Calculated properties

We ran r²SCAN on ScNi4As2 (No. 166) and found that its net magnetic moment is 0.00 μB per atom.
We ran r²SCAN on CdZnSi2P4 (No. 7) and found that its net magnetic moment is 0.00 μB per atom.